formula, case, theory, remark, 0 K dissociation energy [eV]
gas-phase dissociation Si(OH)3(OEt)⁺ → Si(OH)2(OEt) + OH⁺, -, ωB97M-V//ωB97X-D3(BJ), not checked against measurements, 9.20
the gas-phase dissociation InMe2(NEtMe)⁺ → InMe2⁺ + NEtMe, -, ωB97M-V//ωB97X-D3(BJ), not checked against measurements, 1.61
gas-phase dissociation GeCl4(NHMe2)⁻ → GeCl4⁻ + HNMe2, -, ωB97M-V//ωB97X-D3(BJ), not checked against measurements, 0.34
the gas-phase dissociation NiH(acac)⁻ → NiH + acac⁻, acac: acetylacetonato, ωB97M-V//ωB97X-D3(BJ), not checked against measurements, 1.98
gas-phase dissociation Ta(NEtMe)3⁻ → Ta(NEtMe)2 + NEtMe⁻, -, ωB97M-V//ωB97X-D3(BJ), not checked against measurements; the ion is at best metastable, 2.93
SnCl(OH₂)⁺ + Cl dissociation pathway of isolated SnCl₂(OH₂)⁺, -, ωB97M-V//ωB97X-D3(BJ), not checked against measurements, 1.33
gas-phase dissociation ZnH(tBu)⁻ → ZnH + tBu⁻, -, ωB97M-V//ωB97X-D3(BJ), not checked against measurements; the ion is at best metastable, 2.33
gas-phase dissociation Si(OH)2(OMe)⁻ → Si(OH)(OMe) + OH⁻, -, ωB97M-V//ωB97X-D3(BJ), not checked against measurements, 2.98
gas-phase dissociation HfCp(OH)⁻ → Hf(OH)⁻ + Cp, -, ωB97M-V//ωB97X-D3(BJ), not checked against measurements; an electronic state is unsure, 4.66
WO₂⁺ + H dissociation pathway of isolated WO₂H⁺, -, ωB97M-V//ωB97X-D3(BJ), not checked against measurements, 3.06
gas-phase dissociation acnac⁻ → CH3C(O)CHC(CH3)NCH2⁻ + H, parent molecule: the neutral radical of the 4-methylamino-3-penten-2-onato ligand, ωB97M-V//ωB97X-D3(BJ), not checked against measurements, 3.45
removal of one neutral fluorine atom from gaseous GeFBr₂⁻ to leave GeBr₂⁻, -, ωB97M-V//ωB97X-D3(BJ), not checked against measurements, 5.48
the gas-phase dissociation SnMe3(SiH3)⁻ → SnMe3⁻ + SiH3, -, ωB97M-V//ωB97X-D3(BJ), not checked against measurements; the ion is at best metastable, 1.05
the gas-phase dissociation ReF2⁻ → ReF + F⁻, -, ωB97M-V//ωB97X-D3(BJ), not checked against measurements; a ground state's spin is unsure, 3.88
dissociation of TiCl(OH)⁻ into Ti(OH) and Cl⁻ in the gas phase, -, ωB97M-V//ωB97X-D3(BJ), not checked against measurements; a ground state's spin is unsure, 2.53
gas-phase elimination of the NSi₂H₆⁻ anion from GeCl₃(NSi₂H₆)⁻ to leave GeCl₃, -, ωB97M-V//ωB97X-D3(BJ), not checked against measurements, 2.55